A 2D sheet of In2PbGeI2 was studied in PBEsol (remark: doubtful), where its work function equals 4.9 eV. Hf2ZrSnO8 (space group Pmm2) was studied in PBE (remark: doubtful), where its hole mass (harmonic mean over directions) equals 1.501 m_e. Within HSE06, a 2D sheet of molybdenum diselenide is found to have an electron affinity of 3.8 eV. Within PBE, manganese bromide (space group C2/m) (lattice fixed to that of MnCl2) is found to have a net moment of 0.0 μB per atom. ordered CdSe0.5Te0.5 (space group P3m1) (-3% [1-100] uniaxial strain, lateral dimensions fixed) was studied in PBEsol (remark: doubtful: the gap is so narrow that the bands may be crossed or inverted), where its computed smallest direct gap equals 0.111 eV. Within PBEsol, In3ScO6 (space group R3) (under biaxial strain of -2.25% in the (0001) plane, other dimensions fixed) is found to have a computed smallest direct gap of 2.506 eV. cubic STO (space group Pm-3m) (-1% [001] uniaxial strain) was studied in HSE06, where its computed smallest direct gap equals 3.621 eV. As measured, unstrained SrTiO3 (cubic perovskite, Pm-3m) has a smallest direct gap of 3.75 eV. Within PBE, BaCu2O2 (space group I41/amd) (under biaxial strain of -4.5% in the (100) plane) is found to have a computed band gap of 1.1 eV. Within GLLB-SC, Li5SbO5 (space group C2/m) (-3% [001] uniaxial strain) (remark: doubtful) is found to have a hole mass (harmonic mean over directions) of 1.387 m_e. Within r2SCAN, TiTaSi4 (space group Pmma) is found to have a density of states within about 0.4 eV of the Fermi level of 0.329 states/eV per atom. CuAl5Se8 (space group F-43m) was studied in SevenNet-l3i5 (machine-learned potential) (remark: without LO-TO splitting), where its top optical phonon equals 364 cm⁻¹. SrBiSbO6 (space group P312) was studied in PBE+D3 (remark: doubtful), where its hole mass (harmonic mean over directions) equals 4.019 m_e.